DFT results

[hybrid DFT (HSE06)] O dangling bond (backed by one Si) with added OH near the interface of SiO2 on Si(001) (model 2), depth in a-SiO2 = 3.8 Å, relative to interface 2 (remark: one site in one model; its depth differs with its charge; the site was built around H, so may be tight; a lower structure may be missing; not checked against measurements): passivation energy with atoms taken from or released to O2 and H2 molecules, EF at mid-gap of Si (negative exothermic) = -0.67 eV, passivation reaction energy ΔEr (products minus reactants, H2O source, 1/2 H2 by-product, EF at mid-gap of Si) = 1.94 eV